crystal & space group & case & functional & remark & zirconium-91 principal hyperfine coupling (smallest in magnitude) [MHz] & ⁹¹Zr hyperfine interaction tensor eigenvalue of second-largest magnitude [MHz] & zirconium-91 principal hyperfine coupling (largest in magnitude) [MHz] \\
\hline
monoclinic zirconia & - & aluminum–fluorine complex (Al$_{\mathrm{Zr}}$–F$_{\mathrm{O}}$), charge +1, spin 1/2, on the O site with 3 Zr at a mean 2.09 Å, about C1 symmetry, nucleus: Zr with 7 O at 2.03 to 2.32 Å, 2.13 Å from the atom with the most spin & hybrid DFT (HSE06) & a lower, rearranged state exists; the isotropic part is numerically unsure by about 3 MHz; the isotropic part lacks core polarization & 12.7 & 13.7 & 14.9 \\
HfZrO$_4$ (HZO) & Pc & titanium–hydrogen complex (Ti$_{\mathrm{Hf}}$–H$_{\mathrm{i}}$), polar orthorhombic phase, Hf and Zr in alternate (001) planes, charge 0, spin 1/2, about C1 symmetry, nucleus: Zr with 7 O at 2.04 to 2.26 Å, 3.33 Å from the atom with the most spin & hybrid DFT (HSE06) & hardly checked against measurements for such a metal; the isotropic part is numerically unsure by about 3 MHz; the isotropic part lacks core polarization & -4.06 & -4.52 & -4.81 \\